Calculated properties

Si(100)-(2×1), with one H on each dimer atom, etch step (*Si)2(*SiH)SiF + HF(g) + NH3(g) → (*Si)(*SiH)SiF2 + *SiH + NH3(g) (HF breaking the Si-Si back bond, with NH3 as the proton's relay), 1.18 nm² cell by ωB97M-V//r²SCAN+rVV10 with a CCSD(T) cluster correction (remark: not checked against measurements) -> joint adsorption energy of both molecules prior to reaction, with negative values for bound states -0.88 eV, energy of the separated products relative to the separated reactants -0.79 eV, reaction energy from the separated reactants to the adsorbed products, before desorption -1.10 eV, product desorption energy 0.31 eV
α-cristobalite SiO₂(101) with single silanols (one OH per surface Si) at 4.9 per nm², reaction O-H* + SiMe3(NMe2) + MeNH2 → O-SiMe3* + HNMe2 + MeNH2 (first ligand exchange), surface cell area 1.63 nm² by ωB97M-V//r²SCAN+rVV10 (remark: not checked against measurements) -> energy of co-adsorbing both molecules ahead of reaction (negative when bound) -1.72 eV, reaction energy with both reactants and products at infinite separation -0.87 eV, reaction energy for the lowest-energy site found, between separated reactants and separated products -1.03 eV, reaction energy from separated reactants to adsorbed products, before desorption -1.51 eV, energy change on desorption of both gaseous reaction products 0.64 eV
β-Si₃N₄(0001) with surface group densities of 6.0 nm⁻² for OH and 6.0 nm⁻² for NH, etch step (*N)2(*NH)SiF + HF(g) + HF(g) → (*N)2SiF2···*NH2 + HF(g) (HF adding across the Si-N back bond (to *NH), with a second HF as the proton's relay), 1.50 nm² supercell by HSE06-D3(BJ)//r²SCAN+rVV10 with a CCSD(T) cluster correction (remark: not checked against measurements; the surface is metastable, as it has a lower form) -> simultaneous adsorption energy of both reactant molecules (below zero when bound) -0.95 eV, E_rxn (non-interacting products minus non-interacting reactants) 0.38 eV, reaction energy from separated reactants to adsorbed products -0.16 eV, desorption energy of the gas-phase product 0.55 eV